Calculated properties

tetragonal LaNiGe2Si (I4mm) by DFT (r2SCAN) → G 58 GPa, E 147 GPa
cubic PaB12 (Fm-3m), (2 1 1) surface by DFT (r2SCAN) → specific surface energy 3.08 J m⁻²
triclinic Cs5NiO2(O2)2 (P1) by r2SCAN+U, from the elastic constants → polycrystalline P-wave velocity VP 2.93 km/s, polycrystalline shear wave velocity vs 1.41 km/s, elastic Debye temperature 156 K
cubic Sc3Au3Sb4 (I-43d), temperature: 600, bands: hse06, carriers: holes, doping: 19 by strained cells' stresses (r2SCAN+rVV10) → longitudinal modulus CL as entered in AMSET 146 GPa
cubic Mg2RhSb (F-43m) by DFT (r2SCAN) → average volume per atom 17.9 A^3/atom
cubic Sc3ZrAu4 (Im-3m) by DFT (r2SCAN) → G 38 GPa, E 104 GPa
rhombohedral MgMnF6 (R-3), temperature: 300 by Boltzmann equation in PET-OMat, on a structure that the potential relaxed and DFT didn't → relative weight of the Wigner coherence term in κ_lat at room temperature (BTE with an ML interatomic potential) 5.80 %, four-phonon scattering fraction for heat-carrying phonons at room temperature (BTE, MLIP) 15.5 %, MFP below which phonons contribute 50% of κ_lat at room temperature (ML potential, BTE) 21.9 nm, lattice thermal conductivity along the a axis at room temperature from the Boltzmann transport equation with a machine learning interatomic potential 5.33 W/m-K, lattice thermal conductivity κb at room temperature from BTE calculations with an ML potential 5.33 W/m-K, phonon thermal conductivity along the c axis at room temperature from the BTE with an ML potential 7.20 W/m-K
tetragonal Ba2Al6SnTe12 (P4/n) by DFT (r2SCAN) → formation energy from the elements -0.86 eV per atom